Computed values

When Hg4P6N12O (#217) is calculated with r2SCAN meta-GGA, the harmonic mean of the directional hole effective masses is 2.428 m0.
We ran DFT-LDA on tungsten thiotetrabromide (#2) (remark: doubtful) and found that its harmonic mean of the directional hole effective masses is 3.415 m0.
We ran DFT (PBEsol) on LiIBr2 (P63/mmc) and found that its harmonic mean of the directional hole effective masses is 1.087 m0, its elastic stiffness c11 is 21.74 GPa, its elastic stiffness c12 is 8.53 GPa, its elastic stiffness c13 is 12.40 GPa and its elastic stiffness c33 is 95.07 GPa.
When NaC9H7O7 (#2) is calculated with r2SCAN meta-GGA (remark: doubtful), the harmonic mean of the directional hole effective masses is 2.574 m0.